First-principles data

Ni(iPr-amd) adsorbed on Al-terminated NiAl(100), iPr-amd: N,N'-diisopropylacetamidinate | rev-vdW-DF2 | minimum adsorbate–surface Ni–Al distance 2.36 Å | shortest nickel-nickel bond from adsorbate to surface 2.72 Å | minimum adsorbate–surface C–Al distance 2.18 Å | minimum adsorbate–surface N–Al distance 1.96 Å | internal C-C bond length of the adsorbate 1.53 Å | Ni–N bond length in the adsorbate 2.07 Å